First-principles data

A palladium dopant on a silver site (Pd$_{\mathrm{Ag}}$) in AgCuAu$_{2}$Sn$_{2}$ (C2/m) (1 in 6) was studied in HSE06 hybrid DFT, where its substitution energy equals -1.02 eV.
Within GGA-PBEsol, a zinc dopant on a silver site (Zn$_{\mathrm{Ag}}$) in alpha-AgAlO$_{2}$ (1 in 7) is found to have a substitution energy of -0.01 eV.
A mercury dopant on a zinc site (Hg$_{\mathrm{Zn}}$) (site 1 of 2) in ordered Cd$_{0.2}$Zn$_{0.8}$O (I-4m2) (1 in 20) was studied in DFT-LDA (remark: doubtful: it includes the strain energy of another functional's geometry), where its substitution energy equals 2.76 eV.
Sb substituting for Bi in Ti4MoBi (C2/m) (1 in 6) was studied in PET-MAD-S 1.6 (machine-learned potential), where its substitution energy equals -0.91 eV.
Within MACE-MPA-0 (machine-learned potential), a zinc dopant on an aluminum site (Zn$_{\mathrm{Al}}$) (site 2 of 2) in ordered LaIn$_{0.2}$Al$_{0.8}$ (P4/mmm) (1 in 16) is found to have a substitution energy of 0.03 eV.
Within GGA-PBEsol, a sulfur dopant on an antimony site (S$_{\mathrm{Sb}}$) in BaZn$_{2}$Sb$_{2}$ (I4/mmm) (1 in 10) is found to have a substitution energy of -0.85 eV.
A silver dopant on a platinum site (Ag$_{\mathrm{Pt}}$) (next to 3 Pt and 3 Te) in mitrofanovite Pt$_{3}$Te$_{4}$ (1 in 12) was studied in GGA-PBEsol, where its substitution energy equals 1.11 eV.
A magnesium dopant on an indium site (Mg$_{\mathrm{In}}$) (site 2 of 4) in In$_{4}$Ga$_{3}$P$_{3}$Sb$_{4}$ (P1) (1 in 8) was studied in r2SCAN meta-GGA (remark: doubtful), where its substitution energy equals 0.08 eV.
Within rVV10, an arsenic dopant on a tantalum site (As$_{\mathrm{Ta}}$) in L12 TaCo$_{3}$ (1 in 8) is found to have a substitution energy of 1.67 eV.
Within DFT-LDA, a magnesium dopant on a germanium site (Mg$_{\mathrm{Ge}}$) in rhombohedral GeTe (1 in 16) is found to have a substitution energy of -1.30 eV.
Within GGA-PBEsol, Ni substituting for Co in Y2CoPtC (P4/mmm) (1 in 6) is found to have a substitution energy of -0.04 eV.
A molybdenum dopant on a magnesium site (Mo$_{\mathrm{Mg}}$) in MgC$_{2}$ (P4$_{2}$/mnm) (1 in 16) was studied in r²SCAN+rVV10, where its substitution energy equals 2.19 eV.
Within PET-OMat-S (machine-learned potential), a scandium dopant on a tantalum site (Sc$_{\mathrm{Ta}}$) (6-fold site) in Ta$_{3}$C$_{2}$ (R-3m) (1 in 21) is found to have a substitution energy of -0.46 eV.
Ge substituting for In in InGa3 (P4mm) (1 in 8) was studied in r2SCAN meta-GGA (remark: doubtful: the cells may differ in a second way, such as a distortion that only some of them made, so their differences needn't come from the stated change), where its substitution energy equals 1.04 eV.
A cadmium dopant on an indium site (Cd$_{\mathrm{In}}$) in InGaZnO$_{4}$ (R3m) (1 in 4) was studied in GGA-PBEsol, where its substitution energy equals 2.85 eV.
A palladium dopant on a silver site (Pd$_{\mathrm{Ag}}$) (next to 4 Ag and 8 Al) in Ag$_{3}$Al$_{5}$ (P-4m2) (1 in 12) was studied in GGA-PBEsol, where its substitution energy equals -1.40 eV.
Within HSE06 hybrid DFT, a zinc dopant on an aluminum site (Zn$_{\mathrm{Al}}$) (site 2 of 4) in TiWPt$_{2}$Al$_{4}$ (Pmm2) (1 in 16) is found to have a substitution energy of 0.72 eV.
Within GGA-PBEsol, a tin dopant on an aluminum site (Sn$_{\mathrm{Al}}$) (site 3 of 4) in Ru$_{5}$Rh$_{2}$Al$_{7}$ (P2/m) (1 in 14) is found to have a substitution energy of 1.15 eV.
Within PET-OMAD-S (machine-learned potential), Ga substituting for As (8-fold site) in NbAs2 (C2/m) (1 in 24) is found to have a substitution energy of 1.16 eV.
Within BEEF-vdW, Se substituting for Bi (8-fold site) in RuBi2O6 (C2/m) (1 in 8) (remark: doubtful: it includes the strain energy of another functional's geometry) is found to have a substitution energy of 2.04 eV.
Within r²SCAN+SOC, an yttrium dopant on a ruthenium site (Y$_{\mathrm{Ru}}$) in B2 TiRu (Pm-3m) (1 in 16) is found to have a substitution energy of 4.56 eV.
Within DFT-LDA, a chlorine dopant on a selenium site (Cl$_{\mathrm{Se}}$) (site 1 of 3) in ordered GaSe$_{0.375}$S$_{0.625}$ (P1) (1 in 6) (remark: doubtful: it includes the strain energy of another functional's geometry) is found to have a substitution energy of 0.47 eV.
Within SCAN, a gallium dopant on a germanium site (Ga$_{\mathrm{Ge}}$) (site 2 of 5) in Sn$_{6}$Ge$_{5}$Si (P3m1) (1 in 15) (remark: doubtful: it includes the strain energy of another functional's geometry) is found to have a substitution energy of -0.46 eV.
A lithium dopant on a copper site (Li$_{\mathrm{Cu}}$) in ZrAuCu (P-6m2) (1 in 12) was studied in HSE06 hybrid DFT (remark: doubtful: it includes the strain energy of another functional's geometry), where its substitution energy equals 0.13 eV.